MgVO<sub>3</sub> (magnesium vanadium oxide) in Cmcm, Au replacing vanadium (Au<sub>V</sub>), dopant: Au, 16.7% | HSE06 | calculated widest gap near the Fermi level 2.313 eV | calculated gap between filled and empty levels 2.313 eV | net spin moment of the cell 2 μB | largest spin moment on one atom 0.778 μB
Cs-Li-Tl-Bi compound CsLiTlBi in R3m, (11-20) facet, d<sub>slab</sub> = 4.9 Å | HSE12 | ionization potential 3.7 eV
Bi1 Ge1 Pd1 in C2/m, (001) facet, d<sub>slab</sub> = 15.0 Å | LDA | density of states within about 0.2 eV of the Fermi level 0.430 states/eV per atom
Ba<sub>3</sub>Cu<sub>2</sub>Si<sub>4</sub> (barium copper silicide) in C2/m, neutral Si-site vacancy (VSi) (next to 2 Cu and 1 Si), 27-atom supercell | MS1 | density of states within about 0.4 eV of the Fermi level 0.461 states/eV per atom
Fe-Ni-Al compound FeNiAl<sub>2</sub> in P4/mmm | vdW-DF3-opt1 | density of states within about 0.4 eV of the Fermi level 0.630 states/eV per atom
Hf-Zr-Co compound Hf<sub>2</sub>ZrCo<sub>3</sub> in P4/mmm, Cu replacing Co (CuCo) (14-fold site), sublattice concentration 1/12 | r2SCAN | lattice constant a 3.185 Å | lattice constant c 9.582 Å | mean distance from the doped site to its 14 nearest neighbours 2.955 Å | change in volume per atom 0.504 %
F2 O4 Pb2 S1 in C2/c, (001) facet, d<sub>slab</sub> = 4.1 Å | PBEsol | ionization potential 6.4 eV
Ti2RuRh in Fm-3m | WC | density of states within about 0.2 eV of the Fermi level 0.946 states/eV per atom | mean Fermi velocity 3.189 10⁵ m/s
La<sub>2</sub>WMoC<sub>3</sub> (lanthanum tungsten molybdenum carbide) in Cm, (010) facet, d<sub>slab</sub> = 8.5 Å | PBEsol | calculated band gap 0.0 eV
Hf-Zn-In compound Hf<sub>3</sub>Zn<sub>2</sub>In in P4/mmm | MACE-MPA-0 (machine-learned potential) | bulk modulus 104 GPa
Cd3 S2 Se1 in P6<sub>3</sub>mc, (10-10) facet, d<sub>slab</sub> = 7.3 Å | PBEsol | surface energy 0.3 J/m²
Ca-Zn-Al compound CaZn<sub>2</sub>Al<sub>2</sub>, film, in (100) orientation,, t ≈ 8 Å, outermost Al atoms replaced with Si | PBEsol | calculated band gap 0.0 eV
Sr-Au-Cu-Ga compound Sr<sub>2</sub>Au<sub>3</sub>CuGa<sub>4</sub> in C222, Hg replacing Ga (HgGa) (site 1 of 3), sublattice concentration 1/12 | r2SCAN | density of states within about 0.4 eV of the Fermi level 0.412 states/eV per atom
SrCaMgP2 in Cmc21, (010) surface, 8.2 Å film | r2SCAN | surface energy 0.9 J/m²
RuPdSi4 in R-3m | HSEsol | density of states within about 0.4 eV of the Fermi level 0.317 states/eV per atom
RhPdAs (rhodium palladium arsenide) in P4/nmm | HSE06 | density of states within about 0.2 eV of the Fermi level 0.124 states/eV per atom